Calculated properties

1. F4 Ge1 Sn1 (space group Cmce): r2SCAN+rVV10 calculated electronic band gap 4.37 eV
2. Cd6 Cs4 S9 (space group P1): r2SCANh calculated electronic band gap 2.85 eV
3. Ga15 In16 P31 Si2 (space group P1): r2SCANh calculated electronic band gap 1.64 eV
4. ZrPH (space group P4/nmm): r2SCAN calculated electronic band gap 0.00 eV